Calculated properties

According to DFT-HSE06, a neutral vacant Cl site (3-fold site) in RbCa2Cl5 in Immm (32-atom simulation cell, with respect to the elemental phases) has a formation energy E_f of 4.58 eV. At the DFT-r2SCAN level, a neutral Si-on-Sn antisite defect in SnGe10Si in P3m1 (48-atom simulation cell, with respect to the elemental phases) shows a formation energy E_f of -0.28 eV. According to DFT-PBEsol, a neutral Au-on-Pd antisite defect in PdAuSnBi in P3m1 (36-atom simulation cell, with respect to the elemental phases) has a formation energy E_f of 0.65 eV. At the DFT-HSE06 level, the neutral O interstitial in Sr4Ga3Ge in Pmm2 (32-atom simulation cell, with respect to the elemental phases) (remark: doubtful: it includes the strain energy of another functional's geometry) shows a formation energy E_f of -4.27 eV.